Computed values

TM predicts that ScCuPb (F$\bar{4}$3m) (in the unit cell of ScAuPb) has a DOS near E$_{F}$ (about ±0.2 eV) of 0.208 states/eV per atom and a Fermi-surface average of v$_{F}$ of 4.009 10⁵ m/s. HISS predicts that TiP$_{4}$ (C2/m) (in the unit cell of VP$_{4}$) has a DOS near E$_{F}$ (about ±0.2 eV) of 0.332 states/eV per atom. rVV10 predicts that 1T-tantalum(IV) sulfide has a DOS near E$_{F}$ (about ±0.2 eV) of 0.548 states/eV per atom and a Fermi-surface average of v$_{F}$ of 4.901 10⁵ m/s. DFT (r2SCAN) predicts that In$_{3}$Al$_{2}$N$_{4}$As (R3m) (-2% (10$\bar{1}$0) biaxial strain) has a DOS near E$_{F}$ (about ±0.2 eV) of 0.050 states/eV per atom, an energy relative to the unstrained structure of 9.048 meV atom⁻¹ and an average in-plane stress (σ$_{xx}$ + σ$_{yy}$)/2 (tensile > 0) of -4.593 GPa. r²SCAN-L predicts that Ca$_{2}$Pd$_{4}$SiGeAs$_{2}$ (Amm2) has a DOS near E$_{F}$ (about ±0.2 eV) of 0.457 states/eV per atom. DFT (PBEsol) predicts that Cu$_{4}$MnSe$_{4}$ (I$\bar{4}$2m) (at 8 GPa) has a DOS near E$_{F}$ (about ±0.2 eV) of 0.313 states/eV per atom, a spin polarization around the Fermi energy of 93.91 % and a largest local spin magnetic moment μ$_{spin}$ of 3.067 μB. DFT (PBEsol) gives SrNiSi (P4/nmm) (biaxially strained by +1% in the (001) plane, cell otherwise fixed) a DOS near E$_{F}$ (about ±0.2 eV) of 0.630 states/eV per atom, an energy relative to the unstrained structure of 1.676 meV atom⁻¹ and an average in-plane stress (σ$_{xx}$ + σ$_{yy}$)/2 (tensile > 0) of 1.038 GPa. TPSS gives HfZrTi$_{2}$As$_{2}$ (I4mm) (at 5 GPa) a DOS near E$_{F}$ (about ±0.2 eV) of 0.487 states/eV per atom. WC+SOC gives epsilon-Au$_{3}$In a DOS near E$_{F}$ (about ±0.2 eV) of 0.318 states/eV per atom. DFT (PBEsol) predicts that Ga2Al2N3P (P3m1) (+2.4% uniaxial strain along [1-100]) has a DOS near E$_{F}$ (about ±0.2 eV) of 0.056 states/eV per atom, an energy relative to the unstrained structure of 4.401 meV atom⁻¹ and a uniaxial stress (+ tensile, − compressive) of 4.879 GPa. DFT (r2SCAN) predicts that LuCoPO (P4/nmm) has a DOS near E$_{F}$ (about ±0.2 eV) of 0.216 states/eV per atom, a spin polarization around the Fermi energy of 35.02 % and a largest local spin magnetic moment μ$_{spin}$ of 0.545 μB. v2-sregTM gives TiIrCu (Cmcm) a DOS near E$_{F}$ (about ±0.2 eV) of 0.360 states/eV per atom.